At the PBEsol level, the band of the Si-O stretch of OH bonded to Si (mixed with the motion of the slab's own bonds; 3 modes per cell) at the reacting site before the step O-H* + SiH3(NiPr2) → O-SiH3* + HNiPr2 on SiO₂ (amorphous, surface OH: 4.1 nm⁻²) (lateral cell size 1.5 nm²) (remark: one small patch, and a learned potential made the glass) shows an average length of the stretching bonds of 1.628 Å.
According to r2SCAN+rVV10, the band of the antisymmetric N-H stretch of NH2 bonded to Si (one mode per cell) at the reacting site after the step NH3(g) → NH2* + H* (at the two atoms of one dimer (bare Si and bare Si)) on clean Si(001)-(2×1) surface (lateral cell size 2.4 nm²) (remark: the product may have lower forms) has an average length of the stretching bonds of 1.010 Å and a Cartesian spring constant between the bonded atoms along the internuclear axis of 42.5 eV/Å².